Formula  Space group  Theory  Volume [Å³ per atom]
tetragonal Sr3Ru2O5Br2  I4/mmm  PET-OMAD-S (machine-learned potential)  16.7